{"compound": "monoclinic Hf2Ti3B2C3", "space_group": "Cm", "system": "-1% (010) biaxial strain", "method": "PBE", "longest distance from C to its first shell of neighbours [Å]": 2.315, "strain normal to the (010) plane [%]": 0.410}
{"compound": "RbMnF4", "space_group": "P21/c", "method": "PBE+U", "energy of formation [eV per atom]": -3.0}